Computed values

| formula | case | functional | remark | In 3d binding energy relative to the average for indium in the defect-free film [eV] |
|---|---|---|---|---|
| reduced-density amorphous InGaZnO$_{4}$ (ρ = 5.53 g cm⁻³) | In atom (with a share of the trapped electrons; neighbours O at 2.14, 2.21, 2.23 and 2.29 Å; nearest metal Zn at 2.57 Å; 1.68 Å from the defect) at an O vacancy (charge 0; the missing O was bonded to 3 In and 1 Zn; nearest metals In at 1.7 Å, Zn at 2.0 Å, In at 2.5 Å, In at 2.9 Å and In at 2.9 Å) | HSE06 ΔSCF on r²SCAN geometries | not checked against measurements; a learned potential made the glass | -0.72 |